{"formula": "orthorhombic BaSrMgSe3", "sg": "No. 62", "xc": "r2SCAN+rVV10 shifted to the HSE06 gap", "n_∞": 2.23, "optical dielectric constant": 4.98, "refractive index at a wavelength of 589 nm": 2.34, "long-wavelength birefringence": 0.023, "birefringence at 589 nm": 0.030, "V_d": 15}
{"formula": "La8CSe4S3", "sg": "R-3m", "xc": "HSE", "calculated band-gap energy [eV]": 0.00}
{"formula": "monoclinic NiP5O14", "sg": "No. 14", "xc": "r2SCAN+U", "magnetization [T]": 0.14}
{"formula": "Li2SrThCl8", "sg": "P2/m", "xc": "r2SCAN+rVV10", "valence-band separation E_v1 − E_v2 [eV]": 0.16}